| Crystal | Symmetry | System | Functional | Result |
|---|---|---|---|---|
| Sr3InP3 | Pnma | at 300 K | r2SCAN+rVV10 | cubic-to-harmonic force ratio in percent at classical thermal displacements 19; percent 4-phonon contribution to τ⁻¹ of heat-carrying phonons 7; coherences' conductivity κC as a percentage of total lattice thermal conductivity 9 |
| In7RhGeO8 | F-43m | at 300 K | r2SCAN meta-GGA | upper cut-off frequency enclosing 50% of the integrated spectral thermal conductivity κ(ω) for 100 nm grains 54 cm⁻¹; upper cut-off frequency enclosing 90% of the integrated spectral thermal conductivity κ(ω) for 100 nm grains 130 cm⁻¹ |